Simulation summary

| Compound | Case | Theory | Lowest optical phonon at the zone centre (negative if imaginary) [cm⁻¹] |
|---|---|---|---|
| WS2 | sheet, +1.5% uniaxial strain along a shortest lattice vector | DFT (PBE) | 283.5 |